{"formula": "GaN covered by amorphous Mg₀.₇La₀.₃O₁.₁₅", "xc": "r2SCAN with hybrid band edges", "remark": "a learned potential made the glass", "hole barrier [eV]": 1.143}
{"formula": "amorphous La0.8Al0.2O1.29N0.14 on 4H-SiC", "xc": "r2SCAN with hybrid band edges", "remark": "a learned potential made the glass", "hole barrier [eV]": 0.794}
{"formula": "amorphous Nb0.9Sc0.1O2.4 on 4H-SiC", "xc": "r2SCAN with hybrid band edges", "remark": "a learned potential made the glass", "hole barrier [eV]": 2.404}
{"formula": "Ir₃Co/amorphous ZrO₂", "xc": "r2SCAN with HSE06 band edges", "remark": "a learned potential made the glass; doubtful", "hole barrier [eV]": 3.069}
{"formula": "amorphous Hf0.6Si0.4O1.71N0.19 on 4H-SiC", "xc": "r2SCAN with hybrid band edges", "remark": "a learned potential made the glass", "hole barrier [eV]": 1.764}
{"formula": "4H-SiC covered by amorphous Ga₀.₈Al₀.₂O₁.₀₉N₀.₂₇", "xc": "r2SCAN with hybrid band edges", "remark": "a learned potential made the glass", "hole barrier [eV]": 2.001}
{"formula": "CdV/amorphous Al₂O₃", "xc": "r2SCAN with HSE06 band edges", "remark": "a learned potential made the glass; doubtful", "hole barrier [eV]": 4.49}
{"formula": "Ta3Pd on amorphous SiO2", "xc": "r2SCAN with HSE06 band edges", "remark": "a learned potential made the glass; doubtful", "hole barrier [eV]": 5.102}